| compound | space group | functional | result | lab value |
|---|---|---|---|---|
| Cd(NH2)I | #51 | r²SCAN+rVV10 | V/N 18 Å3/atom | - |
| TcSi | P213 | derived from the RPA on the volume (on r²SCAN's orbitals) | density (RPA) 7.73 g cm⁻³ | density 7.848 g/cm³ (X-ray) |